First-principles data

Ti2AuZn (#123)
functional: DFT-r2SCAN
Drude plasma energy ħΩ_p: 4.89 eV
vF,rms: 5.02 ×10⁵ m/s
ρ0 × λ: 10.9 ×10⁻¹⁶ Ω m²
minimum plasma energy ħω_p: 4.26 eV
maximum plasma energy ħω_p: 5.18 eV
figure of merit ρλ along the optimal transport axis: 9.52 ×10⁻¹⁶ Ω m²

La2Ni3PdGe4 (P-4m2)
functional: DFT-r2SCAN
Drude plasma energy ħΩ_p: 4.16 eV
vF,rms: 4.35 ×10⁵ m/s
ρ0 × λ: 12.9 ×10⁻¹⁶ Ω m²
minimum plasma energy ħω_p: 2.79 eV
maximum plasma energy ħω_p: 4.70 eV
figure of merit ρλ along the optimal transport axis: 10.3 ×10⁻¹⁶ Ω m²